First-principles data

With DFT-r2SCAN, we obtain for Pd5 Pt6 V1 (space group Cmmm) a density of states at the Fermi level with spin-orbit coupling of 1.13 per eV per atom. Calculations on Al3 C3 Cr2 Ta4 (space group C2/c) with DFT-r2SCAN yield a density of states at the Fermi level with spin-orbit coupling of 0.32 per eV per atom and a binding energy per atom relative to free atoms (SOC included) of 6.30 eV/atom. Calculations on LaAu2InSi (space group P4/nmm) with DFT-r2SCAN yield a density of states at the Fermi level with spin-orbit coupling of 0.35 per eV per atom. Calculations on Ir1 Nb6 Ta1 (space group Cmmm) with DFT-r2SCAN yield a density of states at the Fermi level with spin-orbit coupling of 0.79 per eV per atom and a binding energy per atom relative to free atoms (SOC included) of 6.73 eV/atom. Calculations on Ce2 N4 W1 (space group I4/mmm) with DFT-r2SCAN yield a density of states at the Fermi level with spin-orbit coupling of 0.49 per eV per atom. With r2SCAN+rVV10, we obtain for BaTa4S8 (space group P-1) a density of states at the Fermi level with spin-orbit coupling of 0.37 per eV per atom. Calculations on B1 Pd1 Ta1 (space group Cmcm) with DFT-r2SCAN yield a density of states at the Fermi level with spin-orbit coupling of 0.35 per eV per atom. Calculations on As3 Ba2 Pt4 Sn1 (space group P$\bar{4}$m2) with DFT-r2SCAN yield a density of states at the Fermi level with spin-orbit coupling of 0.56 per eV per atom.